DFT results

SevenNet-l3i5 (machine-learned potential) run on YSc2AlN4 [P2/m] (remark: doubtful: the cell and its end members may not have kept one structure) finished: mixing energy relative to YSc3N4 and YAl3N4 in the Cmmm structure = 79.55 meV atom⁻¹